DFT results

compound & case & functional & remark & ⁷¹Ga quadrupolar coupling constant C_Q [MHz] \\
\hline
non-crystalline Ga-Zn oxide of metal composition Ga:Zn = 2:1 & Ga atom (bonded to 5 O; 3.05 Å from the defect) at interstitial H (charge -1; as H on metal; nearest metals Zn at 1.6 Å, Ga at 1.9 Å, Ga at 2.9 Å, Ga at 2.9 Å and Ga at 3.0 Å) & HSE06 on r2SCAN geometries & such values missed their lab check; a learned potential made the glass; usually not the lowest form at this charge & -5.6 \\